At the r²SCAN level, the MgCu2-type YFe₂ (100) surface (terminated by half a plane of Y, with 2 Fe beneath) shows a moment within spheres of topmost atoms (Y) of 0.48 μB and a moment within spheres of topmost atoms (Fe) of 2.77 μB.

According to r²SCAN, the α-V₅As₃ (110) surface (terminated by half a plane of As, with 2 V beneath) has a moment within spheres of topmost atoms (V) of 1.65 μB.